Calculated properties

Crystal & Case & Method & WF [eV] \\
\hline
Al (aluminum) & thin (111)-oriented layer, around 12 angstroms thick, outermost aluminum swapped out for titanium & DFT-r2SCAN & 4.39 \\
SnGe & thin (100)-oriented layer, around 11 angstroms thick, outermost tin swapped out for lead & DFT-PBE & 3.81 \\